{"formula": "Fe9Al8In4", "sg": "P1", "case": "(100) biaxial strain, ε = +1.5%", "xc": "HSE06", "calculated energy band gap [eV]": 0.0}
{"formula": "BiMoN3", "sg": "Ama2", "case": "+1% uniaxial strain along [100]", "xc": "HSE06", "calculated energy band gap [eV]": 1.4}
{"formula": "WC-type ruthenium monoboride", "case": "uniaxial [11-20] strain of +1.6%, laterally clamped", "xc": "HSE06", "calculated energy band gap [eV]": 0.0}
{"formula": "AuSn4InSb4", "sg": "P2", "case": "at 3 GPa", "xc": "HSE06", "calculated energy band gap [eV]": 0.0}
{"formula": "ordered WReS3.5Te0.5", "sg": "Pm", "xc": "r2SCAN+rVV10", "calculated energy band gap [eV]": 0.0}
{"formula": "ZnGeSe3", "sg": "R-3", "xc": "PBEsol", "remark": "doubtful: it relaxed to a cell whose proportions differ from the given one's by over 8%", "calculated energy band gap [eV]": 0.0}
{"formula": "VPtS3Se", "sg": "Pm", "xc": "LDA", "remark": "doubtful: the cells may differ in a second way, such as a distortion that only some of them made, so their differences needn't come from the stated change", "calculated energy band gap [eV]": 0.0}
{"formula": "YIn2Ga2N5", "sg": "Immm", "xc": "r2SCAN", "calculated energy band gap [eV]": 1.1}
{"formula": "copper metavanadate", "sg": "P-1", "case": "ε_[001] = -1%, uniaxial", "xc": "PBEsol+DMFT", "calculated energy band gap [eV]": 2.3}
{"formula": "Rb2AgF5", "sg": "P4/mmm", "xc": "LAK", "calculated energy band gap [eV]": 0.0}
{"formula": "alpha-gallium(III) oxide", "case": "+2.25% [11-20]/[1-100] shear strain", "xc": "SCAN", "calculated energy band gap [eV]": 3.3, "experiment": "unstrained Ga2O3 (α, corundum, R-3c): band gap 5.1 eV"}
{"formula": "cesium tetrathioarsenate", "sg": "I-43m", "xc": "LDA", "calculated energy band gap [eV]": 2.0}
{"formula": "CrSbBi", "sg": "C2/m", "case": "on the lattice of MoSbBi", "xc": "PBEsol+DMFT", "calculated energy band gap [eV]": 0.0}
{"formula": "WTe2F", "sg": "R-3m", "xc": "WC", "calculated energy band gap [eV]": 0.0}
{"formula": "Mg3Y3PtCu2", "sg": "P-62m", "case": "at p = 2 GPa", "xc": "HSE06", "calculated energy band gap [eV]": 0.0}
{"formula": "LuInS3", "sg": "Cmc2_1", "xc": "r2SCAN+D3(BJ)", "calculated energy band gap [eV]": 2.3}